Computed values

* quadruple perovskite PrMn<sub>7</sub>O<sub>12</sub> (R-3): r2SCAN+U minimum Mn–O interatomic distance 1.94 Å, minimum Pr–O interatomic distance 2.64 Å
* Al1 Cu2 Pt1 Sc4 (R-3m): r²SCAN minimum Sc–Cu interatomic distance 2.73 Å, minimum Sc–Pt interatomic distance 2.75 Å, minimum Sc–Al interatomic distance 2.88 Å